Simulation summary

Compound; Symmetry; Functional; Result
germanium monosulfide; Imm2; r2SCAN+rVV10; "polar well depth upper bound 41.9 meV/atom; non-polar reference's energy above the crystal 41.9 meV/atom"
Ca2IrAl3; P63/mmc; PBEsol+SOC; "resistivity rise at 300 K 0.38 % per K; resistivity at 77 K 5.5 μΩ cm; resistivity of 8nm wire along best of three axes at 300 K 65 μΩ cm; current weighted mean free path at 300 K 5.3 nm; Drude lifetime at 300 K 12 fs; electronic thermal conductivity by Wiedemann Franz at 300 K 17 W/(m K)"